Calculated properties

Pb2P2O7 (lead pyrophosphate) (space group P-1) was studied in hybrid DFT (HSE06), where its calculated minimum direct energy gap equals 5.23 eV, its calculated energy gap including spin-orbit interaction equals 4.73 eV and its calculated lowest direct energy gap with spin–orbit effects equals 4.86 eV.